CoPd5 (P-62m)
functional: SevenNet-0 (machine-learned potential)
softest optical mode frequency at q = 0 (negative if unstable): 82.25 cm⁻¹

AcInF6 (R-3m), 8 GPa
functional: PBEsol
softest optical mode frequency at q = 0 (negative if unstable): -126.3 cm⁻¹
⟨ε_∞⟩: 2.776
directionally averaged long-wavelength refractive index: 1.666
birefringence n_∥ − n_⊥ relative to the optic axis: 0.040